ScHf2Al9 (space group #123), substitutional Pb on the Al site (Pb_Al) (site 4 of 4), 1 in 36 by r2SCAN+SOC (remark: doubtful: it includes the strain energy of another functional's geometry) → substitution energy 1.72 eV
CaRu2P2 (space group I4/mmm), Mg substituting for Ca, 1 in 5 by TM (remark: doubtful: it includes the strain energy of another functional's geometry) → substitution energy 1.40 eV
ordered In0.5Ga0.5N (space group #6), substitutional Pb on the In site (Pb_In) (site 2 of 3), 1 in 6 by PBEsol → substitution energy 2.05 eV
Sc4AsSb3 (space group Cmmm), Sn substituting for Sb (site 2 of 2), 1 in 12 by PET-OMat-S (machine-learned potential) → substitution energy 1.11 eV
TaNb2N3 (space group #164), substitutional C on the N site (C_N) (site 4 of 4), 1 in 24 by HSE06 → substitution energy 1.18 eV
Ba2PdAg3Sb4 (space group #115), substitutional Pb on the Ag site (Pb_Ag) (4-fold site), 1 in 12 by SevenNet-l3i5 (machine-learned potential) → substitution energy 0.54 eV
FeSi2 (space group P4/mmm), Pt substituting for Si, 1 in 16 by r2SCAN+SOC (remark: doubtful: it includes the strain energy of another functional's geometry) → substitution energy 0.16 eV
Hf2Ti2Al3 (space group #65), substitutional Sc on the Hf site (Sc_Hf), 1 in 8 by r2SCAN+D3(BJ)-ATM → substitution energy 0.31 eV
Mg3Y3CuZnAl (space group #174), substitutional Sc on the Y site (Sc_Y), 1 in 9 by r2SCAN+SOC (remark: doubtful: it includes the strain energy of another functional's geometry) → substitution energy 0.31 eV
ScPt2Ag (space group #139), substitutional Cd on the Ag site (Cd_Ag), 1 in 8 by PBEsol → substitution energy -0.37 eV
NaCr3O8 (space group #12), substitutional P on the O site (P_O) (site 3 of 3), 1 in 24 by HSE06 → substitution energy 4.90 eV
ordered Mg2.5Zn0.5In (space group #12), substitutional Sn on the In site (Sn_In), 1 in 8 by PET-OMat-S (machine-learned potential) → substitution energy -0.06 eV
Ir3PtCu4 (space group #12), substitutional Au on the Cu site (Au_Cu) (next to 6 Cu and 6 Ir), 1 in 16 by mBEEF (remark: doubtful: it includes the strain energy of another functional's geometry) → substitution energy 0.26 eV
ordered In0.25Al0.75P0.25As0.75 (space group #156), substitutional N on the P site (N_P) (next to 3 Al and 1 In), 1 in 6 by PBEsol → substitution energy 0.79 eV
Hf5Si3 (space group #193), substitutional Ge on the Si site (Ge_Si), 1 in 18 by PET-OMat-S (machine-learned potential) → substitution energy 0.16 eV
Zn3N2 (space group Ia-3), In substituting for Zn, 1 in 24 by r²SCAN (remark: doubtful) → substitution energy 1.35 eV
A15 Ta3Au (space group Pm-3n), Pt substituting for Ta, 1 in 24 by PBEsol → substitution energy -0.85 eV
Rh3Ga2Al2 (space group #166), substitutional Pb on the Al site (Pb_Al), 1 in 8 by HSE06 → substitution energy 2.63 eV
ordered Fe3Ga0.5Al0.5 (space group #123), substitutional Ge on the Al site (Ge_Al), 1 in 4 by r2SCAN-L (remark: doubtful: it includes the strain energy of another functional's geometry) → substitution energy 0.50 eV
Ru3CoAgAl5 (space group #8), substitutional Ni on the Ru site (Ni_Ru) (next to 1 Ag, 7 Al, 2 Co and 4 Ru), 1 in 9 by r2SCAN+rVV10 (remark: doubtful: it includes the strain energy of another functional's geometry) → substitution energy 0.86 eV
ZnAl3 (space group C2/m), Cd substituting for Zn, 1 in 9 by LDA (remark: doubtful: it includes the strain energy of another functional's geometry) → substitution energy 0.38 eV
MgAl2O4 spinel (space group Fd-3m), Te substituting for Mg, 1 in 8 by HSE06 (remark: doubtful: two programs disagree under PBEsol) → substitution energy 9.36 eV
ZrSe3 (space group #11), substitutional Ru on the Zr site (Ru_Zr), 1 in 8 by optB88-vdW (remark: doubtful: it includes the strain energy of another functional's geometry) → substitution energy 4.80 eV
MgPd2Ag (space group P4/mmm), Au substituting for Pd, 1 in 16 by rev-vdW-DF2 (remark: doubtful: it includes the strain energy of another functional's geometry) → substitution energy -0.18 eV
MAX-phase Ti2GaC, substitutional W on the Ti site (W_Ti), 1 in 16 by r²SCAN → substitution energy 0.93 eV
Mg2SnZnO4 (space group #6), substitutional Ga on the Sn site (Ga_Sn), 1 in 4 by MACE-MPA-0 (machine-learned potential) → substitution energy -0.87 eV
Ti3Pt (space group Pm-3n), Ta substituting for Ti, 1 in 24 by r2SCAN+SOC (remark: doubtful: it includes the strain energy of another functional's geometry) → substitution energy 0.14 eV
chalcopyrite AgGaS2 (space group #122), substitutional Ta on the Ga site (Ta_Ga), 1 in 10 by HSE06 → substitution energy 1.69 eV
Ga2AlAsSb2 (space group #3), substitutional Ge on the Sb site (Ge_Sb) (site 3 of 3), 1 in 8 by HSE06 (remark: doubtful: it includes the strain energy of another functional's geometry) → substitution energy 0.97 eV
GeBiTe3 (space group #162), substitutional Sn on the Bi site (Sn_Bi), 1 in 6 by rVV10 → substitution energy 0.01 eV
Y2PtAl6Ge4 (space group #166), substitutional As on the Ge site (As_Ge) (7-fold site), 1 in 16 by r2SCAN+rVV10 (remark: doubtful: it includes the strain energy of another functional's geometry) → substitution energy -0.37 eV
Se (space group #221), Br at a substitutional site (Br_Se), 1 in 32 by LDA → substitution energy -0.34 eV